Computed values

Formula	Space group	Case	Theory	Result
Ta2PdS6	C2/m	Pd_Ta	r²SCAN+rVV10 with HSE06 band edges	(0/-1) level relative to the valence band maximum 0.14 eV; (0/-1) level's depth below the conduction band minimum 0.16 eV
NaErO2	C2/c	O_i	r²SCAN with HSE06 band edges	ZPL (h⁺ capture at q = -1) 3.39 eV; Franck–Condon shift for hole capture at charge -1 2.46 eV; average phonon energy ⟨ħω⟩ for hole trapping at a defect of charge -1 36 meV; lower-bound estimate of the Huang–Rhys parameter S for hole trapping in charge state -1 68.4; crossing-point barrier for nonradiative multiphonon hole capture by the center in charge state -1 0.09 eV; photoluminescence peak energy for radiative recombination of a valence-band hole with the defect in charge state -1 0.93 eV
orthorhombic barium orthosilicate (001) surface	Pnma	Ba-terminated, with 2 O beneath	r²SCAN	height of occupied surface states above the valence-band maximum (VBM) 0.26 eV; mean of the two principal surface stresses (tension positive) 0.7 N/m
Rh0.254Al0.746	Fm-3m	random solid solution	r²SCAN	enthalpy of mixing -513.3 meV per atom; enthalpic interaction parameter -2.709 eV per shared site; ρ 5.23 g cm⁻³; excess volume relative to Vegard's law -4.2 %
B2 ScCu	Pm-3m	(111) surface, ending in half a plane of Cu over Sc	r²SCAN	surface formation energy 1.55 J/m^2
C-type scandium oxide	-	Al_i	r²SCAN with HSE06 band edges	emission linewidth at room temperature for hole capture by the 0 charge state 0.61 eV
Ga2TeSe2	I41md	(110) surface, ending in half a plane of Se over Ga	r²SCAN+rVV10	mean of the two principal surface stresses (tension positive) 0.0 N/m
Bi2Si3O9 (10-10) surface	P6_3/m	terminated by 2 O, with Bi2O2, Si, O, Si, O and 2 O beneath, from the bulk band edges	r²SCAN	CBM depth below vacuum 3.49 eV